DFT results

Calculations on LiCuF2 in R-3m with r2SCAN yield a V/N of 10 Å³ per atom. Calculations on monoclinic strontium iron fluoride Sr2FeF7 in #14 with r2SCAN+U yield a V/N of 13 Å³ per atom. With r2SCAN+rVV10, we obtain for triclinic lutetium cobalt bromide Lu6CoBr10 in #2 a V/N of 28 Å³ per atom. With r2SCAN, we obtain for monoclinic K2UO2S2 in #12 a V/N of 23 Å³ per atom. With r2SCAN+U+rVV10, we obtain for C14H28CoNa2O20 in P-1 a V/N of 9 Å³ per atom. Calculations on rhombohedral niobium gold carbide Nb2AuC in #160 with r2SCAN yield a V/N of 15 Å³ per atom. With r2SCAN+rVV10, we obtain for As4O5Cl2 in P21/c a V/N of 18 Å³ per atom. Calculations on monoclinic La-Pd-Ga compound La2Pd2Ga in #12 with r2SCAN yield a V/N of 24 Å³ per atom.